{"formula": "Li6AgPdGa4Al6", "sg": "#189", "xc": "r2SCAN+rVV10", "density of states within about 0.4 eV of the Fermi level [states/eV per atom]": 0.269, "energy of mixing from Li3PdGa2Al3 and Li3AgGa2Al3 in the P-62m structure [meV/atom]": 0.545}
{"formula": "Zr6CN2", "sg": "#162", "xc": "GGA-PBEsol", "formation energy [eV/atom]": -1.1}
{"formula": "Ta2GeO6", "sg": "#9", "case": "Se_O defect (site 4 of 6), 1 of 24 replaced", "xc": "HSE06 hybrid DFT", "substitution energy [eV]": 6.1}
{"formula": "TaRuCoZn", "sg": "#216", "case": "Fe_Ru defect, 1 of 8 replaced", "xc": "DFT-LDA", "density of states within about 0.4 eV of the Fermi level [states/eV per atom]": 0.331}
{"formula": "NaFeSO4F", "sg": "#2", "case": "Se_O defect (site 4 of 4), 1 of 16 replaced", "xc": "r2SCAN meta-GGA", "lattice constant a [Å]": 5.556, "lattice constant b [Å]": 5.511, "lattice constant c [Å]": 7.288, "mean distance from the doped site to its nearest neighbour [Å]": 2.137, "change in volume per atom [%]": 5.333}
{"formula": "RuPt5", "sg": "#123", "case": "(110) facet, 7.7 Å thick layer", "xc": "r2SCAN meta-GGA", "density of states within about 0.2 eV of the Fermi level [states/eV per atom]": 1.316}
{"formula": "Cs4IrS4", "sg": "#12", "xc": "HSE06 hybrid DFT", "remark": "not the ground state", "computed band gap [eV]": 0.9}
{"formula": "MgZrPdCu", "sg": "#216", "case": "(110) facet, 11.3 Å thick layer", "xc": "r2SCAN+SOC", "remark": "doubtful", "density of states within about 0.2 eV of the Fermi level [states/eV per atom]": 0.720}
{"formula": "L12 NbRu3", "case": "(311) facet, 7.0 Å thick layer", "xc": "GGA-PBEsol", "work function [eV]": 4.4}
{"formula": "RhZn7", "sg": "#225", "case": "neutral Rh_Zn defect (next to 12 Zn), 32-atom supercell", "xc": "HSE06 hybrid DFT", "density of states within about 0.4 eV of the Fermi level [states/eV per atom]": 0.305}
{"formula": "LiCaGaF6", "sg": "P312", "case": "(11-20) surface, 5.1 Å film", "xc": "r2SCAN meta-GGA", "surface energy [J/m2]": 0.8}
{"formula": "ordered Hf0.6Zr0.2Ti0.2N", "sg": "#160", "case": "neutral V_Zr defect, 40-atom supercell", "xc": "r2SCAN meta-GGA", "density of states within about 0.4 eV of the Fermi level [states/eV per atom]": 0.287}
{"formula": "Zr3S4Te2", "sg": "P3m1", "case": "neutral Zr vacancy (site 2 of 3), 36-atom cell, from the pure elements", "xc": "r2SCAN+D3(BJ)", "remark": "doubtful: the cell, or its vacuum, may be too small for this result", "formation energy [eV]": 5.3}
{"formula": "ordered PbSn3Se2.5S1.5", "sg": "#8", "xc": "r2SCAN+rVV10", "density [g/cm³]": 6.353, "mean distance to the nearest neighbour [Å]": 2.695, "lattice constant a [Å]": 12.65, "lattice constant b [Å]": 8.347, "lattice constant c [Å]": 8.633, "β of the conventional cell [°]": 112.0}
{"formula": "Mg2FeH6", "sg": "Fm-3m", "case": "neutral Mg vacancy, 36-atom cell", "xc": "mBJ", "net spin moment of the cell [μB]": 2, "largest spin moment on one atom [μB]": 0.558}
{"formula": "Ba2Pt3", "sg": "#64", "case": "(110) facet, 4.9 Å thick layer", "xc": "AM05", "computed band gap [eV]": 0.3}
{"formula": "V8Ni", "sg": "#139", "case": "(100) facet, 4.3 Å thick layer", "xc": "r2SCAN meta-GGA", "remark": "doubtful: the cells may be in different spin or electronic states, so their differences needn't come from the stated change", "density of states within about 0.2 eV of the Fermi level [states/eV per atom]": 1.280}
{"formula": "LaAu3Ge", "sg": "#1", "xc": "BLYP", "density of states within about 0.4 eV of the Fermi level [states/eV per atom]": 0.441}
{"formula": "Ti4SnTe8", "sg": "#216", "case": "(001) facet, 16.9 Å thick layer", "xc": "GGA-PBEsol", "work function [eV]": 4.7}
{"formula": "NbW3S3Se5", "sg": "Pm", "case": "neutral Se vacancy (site 4 of 5), 24-atom cell", "xc": "vdW-DF2", "remark": "doubtful: the average over energy may be far from the value at the Fermi level itself, and can even change the other way", "density of states within about 0.4 eV of the Fermi level [states/eV per atom]": 0.201}
{"formula": "Hf5NbIn2", "sg": "C2/m", "case": "Mg substituting for In, 1 in 8", "xc": "r2SCAN meta-GGA", "lattice constant a [Å]": 6.165, "lattice constant b [Å]": 6.164, "lattice constant c [Å]": 9.606, "mean distance from the doped site to its 12 nearest neighbours [Å]": 3.151, "change in volume per atom [%]": -0.015}
{"formula": "Mg2ZnSn5O8", "sg": "#25", "xc": "r2SCAN meta-GGA", "remark": "doubtful: it includes the strain energy of another functional's geometry", "formation energy [eV/atom]": -1.6}
{"formula": "In6AlP6As", "sg": "#160", "case": "neutral V_P defect (site 2 of 6), 42-atom supercell, elemental reference states", "xc": "HSE06 hybrid DFT", "remark": "doubtful: it includes the strain energy of another functional's geometry", "formation energy [eV]": 3.0}
{"formula": "Fe5Co2Rh", "sg": "#139", "xc": "DFT-LDA", "magnetocrystalline anisotropy (positive for an easy axis) [meV/atom]": -0.002, "magnetocrystalline anisotropy per volume (positive for an easy axis) [MJ/m³]": -0.028, "orbital moment of the most magnetic element [μB]": 0.063, "energy of mixing from Fe5Rh3 and Fe5Co3 in the Im-3m structure [meV/atom]": 23.52, "Poisson's ratio (Hill average)": 0.310, "longitudinal speed of sound in a polycrystal [km/s]": 6.352}